| Compound | Space group | Case | Method | Remark | Result |
|---|---|---|---|---|---|
| TiAg2Al | P4/mmm | - | rMS-RPBEl | - | magnetic moment per atom 0.29 μ_B/atom |
| trigonal Nb₂W₄C₃N₃ | P3m1 | - | DFT (r2SCAN) | - | lattice parameter a 2.926 Å; length of lattice vector c 17.16 Å; ρ 13.04 g/cm3; mean distance to the closest neighbouring atom 2.179 Å |
| orthorhombic Mg₄SSe₂Te | Ama2 | - | mBJ | - | strong optical absorption onset E_onset at 10 μm⁻¹ 4.823 eV; reflectivity at 589 nm 12.84 %; refractive index n (λ = 589 nm) 2.117; imaginary refractive index (589 nm) 0.000; refractive index n (λ = 193 nm) 2.347; imaginary refractive index (193 nm) 1.728 |
| cubic HfFe₂Al | Fm3̄m | +1% uniaxial strain along [110] | DFT (r2SCAN) | - | magnetic moment per atom 0.92 μ_B/atom |
| trigonal Mg₂SiS₄ | P3̄m1 | +2% uniaxial strain along [11-20] | hybrid DFT (HSE06) | - | average Poisson strain -0.551 % |
| orthorhombic Sr₂ScBiSn₂O₉ | Cmmm | - | hybrid DFT (HSE06) | - | calculated band gap 3.42 eV |
| orthorhombic Mg₃HgTeSe₃ | Ima2 | - | mBEEF | - | formation enthalpy -1.02 eV per atom |
| monoclinic Ta₄NbV₃Fe₄ | P2/m | - | DFT-PBEsol | - | formation enthalpy -0.18 eV per atom |
| β-TaRu | - | - | SCAN | - | DOS within ~0.2 eV of EF 1.480 states/eV per atom; average Fermi velocity 3.417 10⁵ m/s |
| Ti5Mo4Ru | P4/mmm | - | MACE-MPA-0 (machine-learned potential) | - | modulus of rigidity (Hill average) 25.18 GPa; E_Hill 71.39 GPa; elastic stiffness c11 211.6 GPa; elastic stiffness c12 120.8 GPa; elastic stiffness c13 99.59 GPa; elastic stiffness c33 231.8 GPa |
| spinel nickel germanate | - | - | hybrid DFT (HSE06) | - | calculated band gap 3.89 eV |
| Sr3TiFe2O9 | P4/mmm | - | hybrid DFT (HSE06) | - | calculated band gap 0.00 eV |
| C28H30O2S2 | P-1 | at 3 GPa | HSE06+D3(BJ) | doubtful: the cell isn't fully relaxed | electron effective mass 1.22 mₑ |
| trigonal Mo₂ZrS₄Te₂ | P3̄m1 | - | r2SCAN+rVV10 | - | DOS within ~0.2 eV of EF 0.214 states/eV per atom |
| NiAg2CuO4 | P2/m | -1% biaxial strain in the (001) plane | DFT (r2SCAN) | - | magnetic moment per atom 0.33 μ_B/atom |
| Fe4ZnGa | C2/m | spins parallel | DFT (LDA) | - | DOS within ~0.4 eV of EF 0.661 states/eV per atom; spin polarization around the Fermi energy 0.84 %; largest local magnetic moment (spin contribution) 2.055 Bohr magnetons |